Crystal & Space group & Case & Functional & Remark & Isotropic HFCC of magnesium-25 [MHz] & b(²⁵Mg) = (A∥ − a)/2 [MHz] \\
\hline
MgO & Fm-3m & Ga on Mg's site next to Sc on Mg's site, charge -1, spin 1/2, about C2v symmetry, nucleus: Mg with 6 O at 2.09 to 2.16 Å, 2.88 Å from the atom with the most spin, mean of 4 alike & HSE06 & the isotropic part lacks core polarization & -1.23 & -0.43 \\